Task: estimate the r²SCAN result for orthorhombic Ga4Pd5Ca2 in Fmmm.
Answer: average QTAIM atomic volume of Ca 14.6 Å3, average QTAIM atomic volume of Pd 22.2 Å3 and average QTAIM atomic volume of Ga 16.7 Å3

Q: What does r²SCAN give for orthorhombic CoMnCr2 in Pmmm?
A: The average QTAIM atomic volume of Cr is 11.9 Å3, the average QTAIM atomic volume of Mn is 11.9 Å3 and the average QTAIM atomic volume of Co is 13.6 Å3.

Q: What does r2SCAN+rVV10 give for Ba3GaSb in C2/m?
A: The average QTAIM atomic volume of Ba is 36.5 Å3, the average QTAIM atomic volume of Ga is 39.3 Å3 and the average QTAIM atomic volume of Sb is 55.4 Å3.

Task: estimate the r²SCAN result for La2Ir4GaSi3 in P-4m2.
Answer: average QTAIM atomic volume of La 19.4 Å3, average QTAIM atomic volume of Ir 22.8 Å3, average QTAIM atomic volume of Ga 12.7 Å3 and average QTAIM atomic volume of Si 11.9 Å3